Simulation summary

crystal & space group & case & functional & remark & result \\
\hline
rocksalt magnesium sulfide & - & external pressure of 5 GPa & r²SCAN0 & - & calculated electronic band gap 5.10 eV \\
TaPtSe4 & P2/m & - & PBE+D3(BJ) & - & V/N 21.7 Å³ per atom \\
monoclinic ordered ZrSe0.5Te1.5 & Pm & - & DFT-LDA & doubtful: it includes the strain energy of another functional's geometry & E_f -0.97 eV atom⁻¹ \\
tetragonal Ba2SnPbO6 & P4/mmm & P4/mmm-ordered, unlike-pair fraction 67% & r²SCAN & - & ΔE vs. Fm-3m order 3.710 meV per atom \\